According to r2SCAN, the Tb-Ni-Ga compound TbNiGa (Pnma, no. 62) has a stiffness coefficient c44 of 38.6 GPa, a stiffness coefficient c55 of 11.3 GPa and a stiffness coefficient c66 of 28.1 GPa. According to r2SCAN, the zirconium gold germanide Zr3Au4Ge2 (P-62m, no. 189) has an electronic DOS at the Fermi energy of 0.41 per eV per atom.